Simulation summary

an N vacancy with added S near the interface of SiO2 on Si3N4, 1.1 Å into the amorphous SiO2 from interface 1 by r2SCAN (remark: one site in one model; shallow levels aren't counted) -> most stable defect charge state with the Fermi energy at the amorphous Si3N4 valence-band edge 1 e, equilibrium charge state at E_F = E_C in a-Si3N4 -1 e